When ReMoB2 (space group P2/c) (2 + 2 superlattice) is calculated with DFT-PBEsol, the electronic DOS in a window of about ±0.4 eV centered on the Fermi energy is 0.503 states/eV per atom.